First-principles data

Calculations on Co replacing Sn (Co<sub>Sn</sub>) in tetragonal rutile SnO<sub>2</sub> (charge -1, spin 2, about D2h symmetry, nucleus: Sn with 6 O at 2.06 to 2.07 Å, 5.86 Å from the atom with the most spin, mean of 4 alike) with r2SCAN on HSE06 geometries (remark: the isotropic part lacks core polarization) yield an a<sub>iso</sub>(¹¹⁹Sn) of 1.90 MHz and a ¹¹⁹Sn dipolar hyperfine coupling T (A∥ = a<sub>iso</sub> + 2T) of -0.15 MHz.